We ran rev-vdW-DF2 on Sc3Co6Cd2In intermetallic [C2/m, monoclinic] and found that its calculated band gap is 0.00 eV.
We ran hybrid DFT (HSE06) on lead tin sulfide (Pb3SnS4) [R-3m, rhombohedral] and found that its calculated band gap is 0.52 eV.
When platinum gallium phosphide (Pt5GaP) [P4/mmm, tetragonal] (-3% [110] uniaxial strain) is calculated with hybrid DFT (HSE06), the calculated band gap is 0.00 eV.
When Zr3TeSe5 [P31m, trigonal] is calculated with r²SCAN+D3(BJ), the calculated band gap is 0.46 eV.